DD-PBE0 on HSE06 geometries gives a pair made of a zinc-for-aluminum substitution and a carbon-for-aluminum substitution (Zn$_{Al}$–C$_{Al}$) in sapphire (Al$_2$O$_3$) (charge +1, spin 1/2, about C1 symmetry) a total net spin on aluminum atoms of -0.01 electrons, a total net spin on carbon atoms of 0.00 electrons, a total net spin on oxygen atoms of 1.00 electrons and a total net spin on zinc atoms of 0.01 electrons.